First-principles data

formula, symmetry, case, method, remark, result
InGaZnO₄, #10, "Ga-on-Zn antisite defect, Ga and Zn ordered in rows, charge +1, atom: Ga with 5 O at 1.87 to 2.25 Å, part of the defect", HSE06 ΔSCF on r2SCAN geometries, "such values missed their lab check, which had only other elements", Ga 2p BE shift vs. pristine crystal 0.64 eV
Ga₂O₃ (amorphous), -, nearest metal to an H on metal at an O vacancy holding one H (charge +1), LAK ΔSCF on r2SCAN geometries, "not checked against measurements; a learned potential made the glass; without the cell's charged background, about 0.2 eV higher per unit of positive charge; some sites include a lasting rearrangement of the glass", mean Ga 2p core-level binding-energy shift over 12 Ga sites (relative to the Ga mean in the defect-free film) 0.19 eV; ΔEB(Ga 2p) relative to the Ga average in the defect-free film (minimum of 12 Ga sites) -0.30 eV; Ga 2p BE shift vs. the defect-free film's Ga mean (highest of 12 sites occupied by Ga) 0.66 eV; average Ga 2p BE shift for the 5 sites with 3 O and 1 H nearest neighbors (vs. the Ga mean in the defect-free film) 0.08 eV; average Ga 2p BE shift for the 7 sites with 4 O and 1 H nearest neighbors (vs. the Ga mean in the defect-free film) 0.26 eV